Task: estimate the r²SCAN+D4 result for HfZnCu2Te4 (space group P-42m, No. 111).
Answer: magnetic moment per atom 0.00 Bohr magnetons per atom